Calculated properties

crystal, system, functional, remark, quadrupole coupling C_Q of ¹⁷O [MHz]
a-InGaZnO₄ (cooling rate 3 K/ps), "O atom (bonded to 2 Ga and 1 Zn; 2.64 Å from the defect) at an O vacancy holding one H (charge -1; as H on metal; the missing O was bonded to 2 In and 1 Ga; nearest metals Ga at 1.5 Å, In at 1.8 Å, In at 2.3 Å, Zn at 3.1 Å and Zn at 3.2 Å)", LAK on r²SCAN geometries, "such values missed their lab check; a learned potential made the glass; it may ionize in a larger cell; metals trap two of the electrons, and in HSE06 such forms are almost never as stable as charge +1", 5.04